Calculated properties

Task: estimate the r2SCAN+rVV10 result for a loss peak (mostly the umbrella of CH3 bonded to Si) in the infrared difference spectrum (after less before, reacting groups only, field normal to the surface, 20 cm-1 line width) of the step O-SiMe3* + ZnEt2 → O-ZnEt* + SiMe3Et (earlier: SiMe3(NMe2) binds at O-H and loses NMe2 as HNMe2) on α-cristobalite SiO2(101) with 4.9 single silanols per nm² (1.6 nm² cell) (remark: such values missed their lab check in r2SCAN+rVV10; the product may have lower forms).
Answer: vibrational frequency in the harmonic approximation 1274 1/cm

Q: What does PBEsol at r2SCAN's lattice give for the H–Mg complex (H_i–Mg_Hf) in HfO2 (Pca21) (defect charge -1, C1 point symmetry)?
A: The length of the defect's H-O bond is 0.987 angstrom and the H...O separation between the hydrogen of the defect and the closest acceptor it points towards is 2.041 angstrom.